hybrid DFT (HSE06) gives Ca2NH (P-3m1) a computed electronic band gap of 2.56 eV.